Simulation summary

According to r²SCAN, SrTiF$_{6}$ (11$\bar{2}$0) (R$\bar{3}$m) (10.7 Å film) has a computed band gap of 4.7 eV.